First-principles data

An O atom (neighbours Ga at 1.86 Å (which has 4 O), In at 2.09 Å (5 O), In at 2.22 Å (5 O); 2.57 Å from the defect) at an O vacancy (charge 0; the missing O was bonded to 3 In and 1 Ga; nearest metals Ga at 1.6 Å, In at 2.0 Å, In at 2.3 Å, In at 2.7 Å and Ga at 3.4 Å) in amorphous In-Ga mixed oxide with a molar In-to-Ga ratio of 3:1 was studied in r2SCAN (remark: not checked against measurements; a learned potential made the glass; it may ionize in a larger cell; with the core hole its sign may differ), where its initial-state O 1s core-level binding energy shift relative to the O average in the defect-free film equals 0.24 eV and its initial-state O 1s core-level binding energy shift relative to the same atom in the defect-free structure equals 0.19 eV.

Within transition-state theory with Eckart tunneling on r2SCAN-D4//ωB97X-D3(BJ), gas-phase H2S activation by MoCl4 through oxidative addition to yield MoH(SH)Cl4 (remark: the same calculation in ωB97M-V missed its lab check on rates; needs a change of spin, so may be far slower; another path, which needs no crossing of spins, may set the rate; may be far slower at low pressure) is found to have a log10(k_∞/cm³ molecule⁻¹ s⁻¹) at 100 °C on the singlet surface of -26.6, a log10(k_∞/cm³ molecule⁻¹ s⁻¹) at 200 °C on the singlet surface of -23.9, a log10(k_∞/cm³ molecule⁻¹ s⁻¹) at 300 °C on the singlet surface of -22.1 and a log10(k_∞/cm³ molecule⁻¹ s⁻¹) at 400 °C on the singlet surface of -20.8.

the reactant-side complex (gas-phase ligand exchange, Mo(C2H5)Cl3 + Zn(C2H5)2 → Mo(C2H5)2Cl2 + Zn(C2H5)Cl) (on the triplet surface) was studied in PW6B95-D3(BJ)//ωB97X-D3(BJ) (ωB97X-V for some structures) (remark: not checked against measurements), where its ΔH_298 with respect to the isolated reactants equals -36.9 kJ mol⁻¹.

Within PBEsol on HSE06 geometries, Ge on Al's site next to Zr on Al's site in wurtzite AlN [P63mc] (charge +1, spin 1/2, about Cs symmetry, nucleus: Al with 4 N at 1.87 to 1.92 Å, 2.94 Å from the atom with the most spin, mean of 2 alike) (remark: this charge is never the stable one; the isotropic part lacks core polarization) is found to have an isotropic component of the aluminum-27 hyperfine interaction of 10.8 MHz and a b(²⁷Al) = (A_∥ − A_iso)/2 of -0.49 MHz.

Within r2SCAN on PBEsol geometries, amorphous Ru65Mo35 (melt-quenched) (remark: a learned potential made the glass) is found to have a N(E_F) of 0.86 states/(eV atom).

Within r2SCAN+rVV10, wurtzite AlN with Li on 12.5% of the cation sites and Hf on 25% of the cation sites (stress-free, one quasi-random Al30Hf12Li6N48 cell, lowest unconstrained path found for polarization reversal in 48 formula units) (remark: not checked against measurements) is found to have a switching barrier E_b of 35.2 meV per formula unit.

A Te substitutional on O (Te_O) in monoclinic HfO2 [P2_1/c] (charge -1, spin 1/2, on the O site with 3 Hf at a mean 2.08 Å, about C1 symmetry, nucleus: Hf with 7 O at 2.05 to 2.24 Å, 3.45 Å from the atom with the most spin) was studied in DD-PBE0 on HSE06 geometries (remark: hardly checked against measurements for such a metal; the orbital term is left out, and may be large; the isotropic part lacks core polarization), where its isotropic hyperfine coupling constant of ¹⁷⁷Hf equals 8.65 MHz and its dipolar ¹⁷⁷Hf hyperfine coupling constant T (A∥ = a_iso + 2T) equals -0.30 MHz.

Within vdW-DF2, SiH2Cl2 over Pt(111) partly covered by a (2×2) O adlayer of one-quarter monolayer in fcc threefold hollows (not dissociated, surface concentration 0.94E14 cm-2) (remark: not checked against measurements; at best metastable, as a reacted form is lower in r2SCAN+rVV10) is found to have an adsorption energy, defined as E(adsorbate/surface) − E(surface) − E(free adsorbate) of -0.42 eV.

A Mg substitutional on Ga (Mg_Ga) in cubic GaP (charge -1, atom: Ga with 4 P at 2.32 to 2.37 Å, 3.9 Å from the defect) was studied in HSE06 ΔSCF on r2SCAN geometries (remark: such values missed their lab check, which had only other elements; one k-point can split like atoms by about 0.3 eV), where its Ga 2p core-level shift (CLS) referenced to the ideal bulk crystal equals -0.34 eV.

Within r2SCAN, W on Hf's site next to interstitial O in HfZrO4 [Pc] (polar orthorhombic phase, Hf and Zr in alternate (001) planes, charge 0, at a 3-fold site of O, C1 symmetry, atom: the defect's O, with 1 W, 7 O and 2 Zr as neighbours) is found to have a largest eigenvalue of the on-site force-constant matrix (all other atoms held fixed) of 30.6 eV/Å², an intermediate principal value of the onsite force-constant tensor Φ_ii (all other atoms clamped) of 9.69 eV/Å² and an on-site force constant along the softest direction (all other atoms fixed) of 7.49 eV/Å².

The band of the Si-O stretch of OH bonded to Si (mixed with the motion of the slab's own bonds; the higher in wavenumber of 2 such; 2 modes per cell) at the reacting site after the step O-H* + HfCl4 → O-HfCl3* + HCl on OH-terminated α-cristobalite SiO2(101) with 4.9 single Si-OH groups per nm² (1.6 nm² supercell) was studied in PBEsol (remark: the product may have lower forms), where its average length of the stretching bonds equals 1.623 Å.

A pair made of a Cl substitutional on S and a Ta substitutional on W (Cl_S–Ta_W) in tungstenite (WS2) [P6_3/mmc] (2H polytype, at the measured lattice, charge 0, atom: S with 2 W at 2.41 Å and 1 Ta at 2.43 Å, 2.4 Å from the defect) was studied in HSE06 ΔSCF on r2SCAN geometries (remark: such values missed their lab check, which had only other elements), where its S 2p core-level shift (CLS) referenced to the ideal bulk crystal equals -0.26 eV.

Within HSE06 ΔSCF on r2SCAN geometries, an O atom (neighbours Ga at 1.88 Å (which has 4 O), Zn at 1.95 Å (4 O), In at 2.24 Å (5 O); 3.81 Å from the defect) at an O vacancy holding one H (charge -1; as H on metal; the missing O was bonded to 4 In; nearest metals In at 1.9 Å, In at 2.1 Å, In at 2.4 Å, In at 2.9 Å and Ga at 3.5 Å) in amorphous In-Ga-Zn oxide (In:Ga:Zn = 3:2:1) (remark: not checked against measurements; a learned potential made the glass; it may ionize in a larger cell; metals trap two of the electrons, and in HSE06 such forms are almost never as stable as charge +1; without the cell's charged background, about 0.2 eV higher per unit of positive charge) is found to have an O 1s XPS binding energy shift vs. the mean over O atoms in the defect-free film of -0.72 eV.

Within HSE06 on r2SCAN geometries, a Ga atom (neighbours O at 1.85, 1.92, 1.94, 2.05 and 2.08 Å; nearest metal Ga at 2.79 Å; 5.01 Å from the defect) at an O vacancy holding one H (charge 0; as H on metal; the missing O was bonded to 4 Zn; nearest metals Zn at 1.5 Å, Zn at 1.6 Å, Zn at 1.8 Å, Zn at 2.4 Å and Zn at 3.5 Å) in amorphous Ga-Zn mixed oxide with a molar Ga-to-Zn ratio of 1:2 (remark: a learned potential made the glass; this form is never the stable one in HSE06) is found to have a spin-up minus spin-down s-electron count in the atomic PAW sphere of 0.002 electrons, a p-orbital spin population in the atom's PAW sphere of 0.002 electrons and a l = 2 spin population in the atom's PAW augmentation sphere of 0.001 electrons.

the reaction Al(MeCp)* → Al* + (MeCp)* on Al-terminated D023-ZrAl3(110) was studied in optB88-vdW//rev-vdW-DF2 (remark: the same calculation in rev-vdW-DF2 missed its lab check; DFT didn't follow the whole path), where its E_a from the adsorbed reactant equals 0.63 eV and its transition-state energy relative to the gas-phase reactant equals -1.21 eV.

Within r2SCAN, the 84 O atoms in amorphous In-Zn mixed oxide with a molar In-to-Zn ratio of 1:2 (defect-free, melt-quenched sample 4) (remark: not checked against measurements; a learned potential made the glass) is found to have an average initial-state O 1s binding energy shift of the 6 atoms coordinated by 4 Zn, relative to the average over all O atoms of 0.10 eV.

An ordered monolayer of the phosphonic acid C8H19O3P (R-PO(OH)2 → RPO3* + H2, R = octyl) on bare Ta(110) (5.21 molecules per nm², 2 per cell) was studied in r2SCAN+rVV10 on rev-vdW-DF2 geometries (remark: not checked against measurements), where its average reaction energy per adsorbate (uncoated surface and gas as reference, negative = favourable) equals -4.53 eV and its work function Φ of the uncoated substrate equals 5.02 eV.

the surface reaction SiBr2Cl2* → SiBrCl2* + Br* over ZrSi2(021), Si-terminated, axes c < a < b was studied in r2SCAN+rVV10//rev-vdW-DF2 (remark: not checked against measurements), where its energy change of the surface reaction, each species adsorbed on its own equals -1.94 eV.

Within PW6B95-D3(BJ)//ωB97X-D3(BJ), the gas-phase protolysis ScCp2Cl + CH3OH → Sc(CH3O)CpCl + CpH (remark: the same calculation in ωB97M-V missed its lab check on transition metals' reaction enthalpies) is found to have an enthalpy of reaction at 298 K of 38.0 kJ mol⁻¹.

Within RPBE on rescaled rev-vdW-DF2 geometries, atomic sulfur on Ti(0001) (S coverage 1.9 atoms/nm², lowest-energy site) (remark: the same calculation in rev-vdW-DF2 missed its lab check on pure metals; magnetic, but relaxed without spin) is found to have a reaction energy for H2S(g) → S(ads) + H2(g) (negative if exothermic) of -2.98 eV.

Within rev-vdW-DF2, the reaction CH3CCH2N(CH3)CH3* → N(CH3)2* + CH3CCH2* on Al-terminated Ni2Al3(10-11) (remark: not checked against measurements) is found to have an energy change of the surface reaction, each species adsorbed on its own of -0.58 eV.

Within r2SCAN+rVV10 on rev-vdW-DF2 geometries, an ordered monolayer of the phosphonic acid C12H27O3P (R-PO(OH)2 → RPO3H* + H*, R = dodecyl, H* on a surface anion) on unpassivated (110) face of rutile-structured SnO2 (areal density 2.33 nm⁻², 1-molecule supercell) (remark: not checked against measurements; sensitive to the slab's thickness; protons moved, so the layer isn't quite the equation's product) is found to have an average reaction energy per adsorbate (uncoated surface and gas as reference, negative = favourable) of -5.13 eV.

the reaction of gaseous TiCl4 with 2 SiH3CH3(g) to give solid TiSi2, 2 CH4(g) and 4 HCl(g) was studied in ωB97M(2) with measured sublimation enthalpies and rev-vdW-DF2's formation energy of the solid (remark: the same calculation in ωB97M-V missed its lab check), where its reaction enthalpy at 298 K equals 1.65 eV.

A pair made of a F substitutional on O and a Ge substitutional on La (F_O–Ge_La) in hexagonal La2O3 (charge -1, spin 1/2, on the O site with 4 La at a mean 2.39 Å, about C1 symmetry, nucleus: La with 7 O at 2.34 to 3.10 Å, 3.72 Å from the atom with the most spin) was studied in DD-PBE0 on HSE06 geometries (remark: this charge is never the stable one; the isotropic part lacks core polarization), where its isotropic HFCC for lanthanum-139 equals 9.85 MHz and its axial component T of the ¹³⁹La A-tensor (A∥ = a_iso + 2T) equals 3.20 MHz.

Al(CH3)3 on Mo(110) at an initial Cp coverage of 2.3 nm⁻² (1.75 nm² surface supercell) was studied in rev-vdW-DF2 (remark: an adsorbed state may be short-lived; it may split as it lands), where its adsorbate net charge from Bader charge analysis equals -0.31 e, its ΔΦ_ads equals 0.25 eV and its highest harmonic vibrational frequency of the adsorbate equals 3008 cm⁻¹.

Within r2SCAN+rVV10, substitutional Al on the P site in freestanding single-layer black phosphorus is found to have a q at E_F = E_VBM + E_g/2 of 0.00 e.

Within optB88-vdW//rev-vdW-DF2, the reaction Ru(cod)(CO)3* → Ru(cod)(CO)2* + CO* on Ru(0001) precovered with 7.5 O per nm² (1.59 nm² cell, cod: 1,5-cyclooctadiene) (remark: the same calculation in rev-vdW-DF2 missed its lab check on clean surfaces' barriers; a ligand is bound by another atom than usual; the barrier may be far too high, as the path may not begin at the reactant's lowest pose) is found to have an E_a from the adsorbed reactant of 0.36 eV.

The recoil ejection of GeO from the surface of initially bare Ge(100), with buckled dimers (p(2×2)), then modified (added O: 6.3 per nm²) (kick along the outward normal to the group GeO as a whole with ligands that it shared with its neighbours, which has 1 Ge-O and 1 O-Ge bonds to the surface and whose Ge is outermost, 1.28 nm² cell at 0 K, one trajectory after a recoil of 7.037 eV) was studied in r2SCAN molecular dynamics, where its out-of-plane translational kinetic energy of the GeO group at time 14.9 fs equals 5.01 eV, its out-of-plane translational kinetic energy of the GeO group at time 32.14 fs equals 2.63 eV, its out-of-plane translational kinetic energy of the GeO group at time 56.14 fs equals 1.51 eV, its out-of-plane translational kinetic energy of the GeO group at time 86.14 fs equals 0.94 eV, its out-of-plane translational kinetic energy of the GeO group at time 125.14 fs equals 0.63 eV and its out-of-plane translational kinetic energy of the GeO group at time 170.14 fs equals 0.49 eV.

Within CCSD(T)//ωB97X-D3(BJ), the gas-phase dissociative ionization e⁻ + WO2H(OiPr) → WO2(OiPr) + H⁺ + 2 e⁻ (remark: not checked against measurements; some of this molecule's thresholds have a large triples correction) is found to have a 0 K thermochemical limit for the reaction of 17.06 eV.

a shorted capacitor of polar (Pca21) Hf0.5Zr0.5O2 (111) between Pt(111) electrodes (6 cation planes thick, ordered alloy, fcc Pt strained to fit the film, abrupt single-domain model, polarization counted from cubic fluorite, with 1/2 O removed and 1/2 N added for each outermost cation at its top interface) was studied in r2SCAN+rVV10 (remark: not checked against measurements; an electrode reconstructed), where its Φ_Bn(P↑) − Φ_Bn(P↓), averaged over both interfaces equals 0.09 eV and its bias V_TE on the top electrode for degenerate ±P states (linear approximation) equals -0.12 V.

Within r2SCAN, an additional H atom in a-Ru37Ta37N26 (in one cell, at the highest saddle of the easiest endless path, with nearby atoms Ru 1.68, Ru 1.69, Ta 1.89 Å away) (remark: a learned potential made the glass) is found to have a ν_imag of H, frozen host, lowest of three modes of 695 cm⁻¹, a H local vibrational mode (LVM) frequency (middle of three, fixed host) of 1630 cm⁻¹ and a highest of the three local vibrational mode (LVM) frequencies of H in the frozen host of 1792 cm⁻¹.

Within HISS, a Sr substitutional on Zr (Sr_Zr) in monoclinic ZrO2 [P2_1/c] (net magnetization 1 μB (q = +1), 0 μB (q = 0)) (remark: the same atoms are lower as another defect; such values missed their lab check) is found to have a relaxation energy in charge state +1, from the equilibrium geometry of charge state 0 of 1.48 eV, a mean number of phonons emitted (Huang–Rhys factor) on relaxing in charge state +1 from the charge 0 geometry of 39, an energy of the effective phonon mode at charge +1, 1D configuration coordinate for the +1/0 transition of 34 meV, a relaxation energy in charge state 0, from the equilibrium geometry of charge state +1 of 1.58 eV, a mean number of phonons emitted (Huang–Rhys factor) on relaxing in charge state 0 from the charge +1 geometry of 41 and an energy of the effective phonon mode at charge 0, 1D configuration coordinate for the +1/0 transition of 34 meV.